Simulation summary

When Zn on Zr's site in monoclinic ZrO2 in P21/c (net spin 1 μB at charge -1 and 0 μB at charge -2) is calculated with HISS (remark: one charge is never the lowest (negative U); the host also self-traps holes; from an extrapolated curve; such barriers missed their lab check, and real ones can be far lower), the classical hole capture barrier at charge -2 from the configuration coordinate diagram is 0.02 eV.
When [Mn(C5H7O2)(H2O)4]²⁺ dissolved in water (octahedral, quintet, ligand bound by 2 carbonyl O; ligand, in any protonation state: acetylacetonate) is calculated with B3LYP-D4/C-PCM with no outer waters, the interatomic distance between Mn and the ligand's carbonyl O is 1.876 Å, the length of the shortest Mn–OH₂ bond is 2.018 Å and the longest Mn–water bond distance is 2.221 Å.
When polar orthorhombic HfO2 (space group 29) with cation-site Gd at 6.25% and compensating O vacancies on 1.56% of the O sublattice ((001) film at +1% biaxial strain, one quasi-random Hf30Gd2O63 cell, uniform polarization reversal with oxygen crossing the cation planes, through Pbcm) is calculated with DFT-r2SCAN (remark: not checked against measurements), the switching barrier E_b is 177.7 meV per formula unit, the energy of the switched state relative to the initial state, with the dopant sites unchanged is 4.4 meV per formula unit and the c-axis spontaneous polarization, half the polarization change on switching is 69.6 μC/cm2.
When F-adsorbed Nb(110) (θ = 6.5 F/nm², initially adsorbate-free surface) (0.92 nm² cell) is calculated with r2SCAN+rVV10 (remark: this method missed its lab check on level shifts), the WF is 4.50 eV and the work function shift with respect to the unmodified surface is -0.19 eV.
When a Si dangling bond (backed by three Si, a centre of the Pb family) near the interface of Si(001)/Si4O5N2 interface (0.9 Å into the Si from interface 1, total charge -1, reaction: Si-H → bare Si + H in a nearby bond) is calculated with HISS (remark: one path at one site in one model; an end point may not be fully relaxed; more than one step, with one saddle converged; the same calculation in HSE06 missed its lab check), the energy of the transition state relative to the neutral passivated site alone and an electron at the conduction edge of Si is 3.00 eV.
When the reaction Sn* + CO(g) → Sn(CO)* at a top Sn atom (originally bonded to 6 F) on (001) facet of SnF4 (1.65 nm² cell) is calculated with RPBE//r2SCAN+rVV10 (remark: not checked against measurements; a state may be metastable), the ΔE of ligand uptake is 0.13 eV.
We ran LDA on r2SCAN+rVV10 geometries on an antipolar Pbca Hf0.5Zr0.5O2 (100) slab in vacuum (4 cation layers) (indexed on a 10.0 × 5.2 × 5.1 Å cell, Hf and Zr in alternate planes, bare) (remark: not checked against measurements; it may have no barrier to the lower form; only metastable) and found that its E_surf (mean of both faces) is 2.04 J/m^2, its excess energy over the monoclinic bulk crystal (space group P21/c) is 872.9 meV per cation and its absolute electrostatic potential energy difference between the vacuum regions on either side of the slab is 0.00 eV.
When a surface Cu atom (bonded to 9 Cu, and to C of the adsorbate; 0.1 Å above the adsorbate-free surface's top heavy atom; one of 3 alike) beside the adsorbed product of the step AlMe2(OiPr) → AlMe(OiPr)* + Me* on bare Cu(111) (coverage 1.14 per nm²) is calculated with r2SCAN ΔSCF on r2SCAN+rVV10 geometries (remark: its lab check passed, but had no case like this; the product may have lower forms), the Cu 2p3/2 BE (vs. E_F, one-point calibration to experiment) is 932.62 eV, the Cu 2p3/2 relative binding energy (substrate line set to zero) is -0.18 eV, the Cu 2p3/2 CLS in the initial-state approximation, relative to the substrate peak is -0.19 eV and the final-state contribution to the Cu 2p3/2 core-level shift relative to the substrate peak is 0.01 eV.
We ran DFT-HSE06 on the C_N–Ge_Al center in wurtzite aluminum nitride in P6_3mc, No. 186 (charge +1, spin 1/2, about Cs symmetry, nucleus: N with 4 Al at 1.89 to 1.91 Å, 3.02 Å from the atom with the most spin, mean of 2 alike) and found that its ¹⁴N Fermi contact hyperfine constant is 4.86 MHz, its nitrogen-14 anisotropic hyperfine parameter (A∥ − a)/2 is 2.89 MHz, its ¹⁴N nuclear quadrupole coupling constant is 0.28 MHz, its asymmetry parameter of the electric-field-gradient (EFG) tensor is 0.45, its site spin magnetisation (Voronoi-cell integration) is 0.052 electrons and its spin-up minus spin-down s occupation in the atom's PAW sphere is 0.003 electrons.
We ran RPBE + transition-state theory with a kT/h prefactor on a near-interface Ge dangling bond backed by three O, GeO2 on Ge(110) (2.0 Å into the amorphous GeO2 from interface 2, total charge 0, reaction: Ge• + H2 → Ge-H + H) (remark: one path at one site in one model; an end point may not be fully relaxed; not checked against measurements) and found that its log10(k_forward [s⁻¹]), ZPE included, at 125 °C is -5.2 and its log10(k_forward [s⁻¹]), ZPE included, at 400 °C is 2.4.
We ran DFT-r2SCAN on Ru_Zn in wurtzite zinc oxide in P6_3mc, No. 186 (charge +2) and found that its distance of the ruthenium atom from its nominal lattice position is 0.33 Å.
When B_As in zinc-blende aluminum arsenide (neutral, 2 unpaired electrons) is calculated with PBEsol (partly with r2SCAN force constants) + T-matrix and Boltzmann transport (remark: the same calculation in r2SCAN missed its lab check; leaves out scattering by the defect's spin or reorientation; rough, as its electronic state depends on the k-points; sensitive to a small gap between the defect's levels), the κ_L at 300 K with 1 × 10¹⁷ defects/cm³ is 70.3 W/(m·K), the lattice thermal conductivity κ_L (300 K, 1e18 defects/cm³) is 68.3 W/(m·K), the phonon contribution to the thermal conductivity at 300 K with 1 × 10¹⁹ defects per cm³ is 54.9 W/(m·K), the lattice thermal conductivity κ_L (300 K, 1e20 defects/cm³) is 25.5 W/(m·K) and the k_L (300 K, defect conc. 1e21 cm⁻³) is 8.47 W/(m·K).
When Br_F in cubic calcium fluoride in Fm-3m, No. 225 is calculated with r2SCAN with HSE06 band edges (remark: a further charge may be stable; a charge may not be stable), the lower end of the stable charge-state range is -1 e.
When the Y_Ti–Y_Ti center in anatase titanium dioxide in I4_1/amd, No. 141 (charge -1, spin 1/2, about C1 symmetry, nucleus: O with 3 Ti at 1.91 to 2.01 Å, 2.59 Å from the atom with the most spin) is calculated with DFT-HSE06, the ¹⁷O Fermi contact term is -13.7 MHz, the axial component of the ¹⁷O hyperfine tensor, (A∥ − A_iso)/2 is -8.49 MHz, the electric quadrupole interaction constant eQV_zz/h of O-17 is 1.27 MHz, the asymmetry parameter of the electric-field-gradient (EFG) tensor is 0.85, the site spin magnetisation (Voronoi-cell integration) is 0.048 electrons and the spin-up minus spin-down s occupation in the atom's PAW sphere is 0.002 electrons.
We ran r2SCAN+rVV10 + harmonic transition-state theory on rescaled rev-vdW-DF2 geometries and vibrations on H migration toward the interior of rhodium at its stepped (211) surface (1.4 H atoms/nm², from its most stable site on the surface to that up to 2.15 Å deep, no tunneling) (remark: the same calculation in rev-vdW-DF2 missed its lab check; the slab may have a lower magnetic state) and found that its base-10 logarithm of the rate constant in s⁻¹ at 200 °C is 2.6, its base-10 logarithm of the rate constant in s⁻¹ at 300 °C is 4.4 and its base-10 logarithm of the rate constant in s⁻¹ at 400 °C is 5.7.
We ran HSE06 ΔSCF on r2SCAN geometries on the Hf_Si–V_N center in β-silicon nitride in P6_3/m, No. 176 (charge -3, on the N site with 3 Si at 1.73 to 1.74 Å, atom: Si with 3 N at 1.82 to 1.84 Å, 1.6 Å from the defect) (remark: such values missed their lab check; the frozen core may make Si's shifts 10 to 20% too large) and found that its Si 2p core-level shift relative to the perfect crystal is -3.39 eV.
We ran DFT-HSE06 on the Fe_Ga–F_i center in hexagonal gallium nitride (net spin 3 μB at charge +1 and 4 μB at charge 0, in a metastable form at charge +1) (remark: the same atoms are lower as another defect; the pair isn't bound at some charges; one charge would lose its carrier to a band; such values missed their lab check) and found that its effective vibrational quantum ħΩ at charge +1 along the generalized coordinate Q between charge states +1 and 0 is 31 meV, its Franck–Condon relaxation energy in charge state 0 after a vertical transition from charge state +1 is 0.35 eV, its electron–phonon coupling strength (Huang–Rhys factor) in charge state 0, from the geometry of charge state +1 is 6.6, its effective vibrational quantum ħΩ at charge 0 along the generalized coordinate Q between charge states +1 and 0 is 40 meV and its luminescence band width at 0 K for capture of an electron by the defect with charge +1 is 0.36 eV.
We ran r2SCAN+rVV10//rev-vdW-DF2 on the dissociation step Ru(PF3)5(ad) → Ru(PF3)4(ad) + PF3(ad) on Ru(0001) precovered with 1.9 × 10¹⁴ PF3/cm² (1.59 nm² cell) (remark: the same calculation in rev-vdW-DF2 missed its lab check on clean surfaces' barriers; the saddle is mainly another motion than the bond's breaking; the clean surface's value is doubtful; further bonds break past the saddle) and found that its E_TS(covered) − E_TS(clean), both relative to the gas phase is -0.25 eV.
We ran LAK on r2SCAN geometries on an O atom (bonded to 2 In and 1 Ga; 2.98 Å from the defect) at an O vacancy holding one H (charge +1; as H on metal; the missing O was bonded to 1 In and 2 Ga; nearest metals Ga at 1.9 Å, Ga at 2.5 Å, In at 2.6 Å, In at 2.9 Å and Ga at 3.6 Å) in In-Ga-O in the amorphous phase (In:Ga at. ratio 2:1) (remark: such values missed their lab check; a learned potential made the glass) and found that its ¹⁷O QCC (C_Q) is 3.86 MHz.
When an O vacancy near the interface of HfO2/SiO2 on Si(001) (model 2) (1.0 Å into the amorphous SiO2 from interface 3, the second interface of SiO2 with HfO2, at a site bonded to 2 Si) is calculated with DFT-r2SCAN (remark: one site in one model; not converged with the cell's size; the same calculation in HSE06 missed its lab check), the U_eff (q = +1) is -0.82 eV.
We ran optB86b-vdW on r2SCAN geometries on Mo migration by the vacancy mechanism in RhSi in Pnma (on Rh's site, paired with a vacancy of Rh, axes b < a < c) (remark: not checked against measurements; an upper bound; activation energies built on it missed their lab check) and found that its diffusion barrier along [010] is 2.63 eV, its upper-bound migration barrier for diffusion in the (001) plane is 2.84 eV, its upper limit on the migration energy for diffusion in all three dimensions is 3.38 eV and its highest saddle-point energy for solute jumps, relative to the most stable solute–vacancy pair is 2.63 eV.
We ran HSE06 on r2SCAN geometries on Ge-doped BAs (F-43m, 6.25% of As sites substituted, 2.3×10²¹ cm⁻³) (periodic array of neutral dopants, at the undoped r2SCAN lattice, no spin-orbit coupling) (remark: not checked against measurements) and found that its E_V − E_F (undoped host with the same number of holes in jellium) is 0.612 eV.
We ran r2SCAN+rVV10 on the reaction H(surface) + 1/2 I2(g) → I(surface) + 1/2 H2(g) on Si(110), with one H on each top Si atom, after replacing 2.4 H per nm² by I (1.25 nm² cell) (remark: this method missed its lab check on metals) and found that its cumulative average reaction energy up to this coverage, starting from zero is -0.94 eV.
We ran r2SCAN on r2SCAN+rVV10 geometries on an In atom (in Cl3In; bonded to 3 Cl, and to Ge of the surface) of reacted InCl3 (inserted into a surface Ge-Si bond) on Si0.5Ge0.5(100)-(2×1), with one H on each dimer atom (coverage 0.82 per nm²) (remark: one random arrangement of the alloy; other products may be lower) and found that its atoms-in-molecules (AIM) charge on In in the ground state is 1.21 e, its net Bader charge of the core-ionized indium atom, core-hole charge included is 1.44 e and its adsorbate Bader electron gain in the core-hole state (overstates charge transfer) is 0.49.
We ran DFT-r2SCAN on a Zn atom (bonded to 3 O and 1 H; to 4 O without the defect; 1.98 Å from the defect) at an O vacancy holding one H (charge +1; as H on metal; the missing O was bonded to 1 In and 3 Zn; nearest metals In at 1.8 Å, Zn at 2.1 Å, Zn at 2.3 Å, Zn at 3.1 Å and Zn at 3.3 Å) in In-Zn-O in the amorphous phase (In:Zn at. ratio 1:1) (remark: such values missed their lab check; a learned potential made the glass; includes a lasting rearrangement of the glass) and found that its C_Q(⁶⁷Zn) is -37.0 MHz and its EFG tensor asymmetry is 0.78.
We ran DFT-r2SCAN on cubic nickel disilicide in Fm-3m, No. 225 (fluorite-type structure, in tension along [100], other stresses relaxed) (remark: past the first instability in r2SCAN) and found that its dilatation at 40% applied strain in tension is 15.1 %, its dilatation at 42.5% applied strain in tension is 16.4 %, its dilatation at 45% applied strain in tension is 17.8 %, its dilatation at 47.5% applied strain in tension is 19.1 %, its dilatation at 50% applied strain in tension is 20.7 % and its dilatation at 52.5% applied strain in tension is 22.2 %.
We ran LAK on r2SCAN geometries on a Zn atom (bonded to 4 O; 3.49 Å from the defect) at an O vacancy holding two H (charge +2; as one H on metal and a hydroxyl; the missing O was bonded to 2 In and 2 Zn; nearest metals Zn at 1.9 Å, In at 2.2 Å, In at 2.5 Å, Zn at 2.6 Å and Ga at 3.3 Å) in In-Ga-Zn oxide (amorphous, 1:1:2 metal atomic ratio) (remark: such values missed their lab check; a learned potential made the glass) and found that its C_Q(⁶⁷Zn) is -19.9 MHz.
When an O atom (bonded to 3 Ga; 3.93 Å from the defect) at an O vacancy (charge +2; the missing O was bonded to 1 In and 2 Ga; nearest metals Ga at 2.1 Å, In at 2.3 Å, Ga at 2.4 Å, Ga at 3.0 Å and In at 3.5 Å) in In-Ga-O in the amorphous phase (In:Ga at. ratio 1:1) is calculated with DFT-r2SCAN (remark: such values missed their lab check; a learned potential made the glass), the ¹⁷O QCC (C_Q) is 5.57 MHz and the EFG tensor asymmetry is 0.48.
When a Zn atom (bonded to 4 O at 1.86 to 2.18 Å; 2.7 Å from the defect's centre; 2.6 Å into the amorphous InGaZn4O7 from the interface) at an O vacancy (charge +2; 2.7 Å into the amorphous InGaZn4O7 from the interface) in a stack of bilayer of a-HfO2 on top of a-InGaZn4O7 is calculated with HSE06 ΔSCF (remark: atoms' shifts narrowly missed their lab check; one small model of the interface; includes a wider rearrangement of the stack), the Zn 2p binding energy shift relative to the average inside the defect-free amorphous InGaZn4O7 is 0.41 eV.
When the Si-C bond-breaking step in wet etching of low-k OSG (modeled by the Si(OH)3-CH3 cluster) by aqueous F⁻ (6 further explicit waters, etchant at 1 mol/L, associative path) is calculated with ωB97M-V/C-PCM//B3LYP-D4 (remark: this method missed its lab check), the maximum Gibbs energy rise from the reactants or any minimum to a later transition state at 25 °C is 150.2 kJ mol⁻¹ and the decadic logarithm of the Eyring–Polanyi rate per bond in s⁻¹ at 25 °C with etchant at 1 mol dm⁻³ is -13.5.
We ran LAK on r2SCAN geometries on an O atom (bonded to 3 Ga; 2.74 Å from the defect) at an O vacancy holding two H (charge 0; as two H on metals; the missing O was bonded to 1 In, 1 Ga and 1 Zn; nearest metals Ga at 1.7 Å, Zn at 2.1 Å, In at 2.3 Å, Ga at 3.3 Å and Ga at 3.7 Å) in In-Ga-Zn oxide (amorphous, 1:4:1 metal atomic ratio) (remark: such values missed their lab check; a learned potential made the glass) and found that its ¹⁷O QCC (C_Q) is 5.78 MHz.
When WSSe bilayer on the AbA BcB-to-AbA CaC sliding path, upper layer S-W-Se and lower layer Se-W-S (bottom to top) (under a vertical pressure of 8 GPa, sites lettered from the bottom, anions in capitals) is calculated with DFT (LDA) (remark: the same calculation in r2SCAN+rVV10 missed its lab check), the shear DW width (FK model) is 2.02 nm.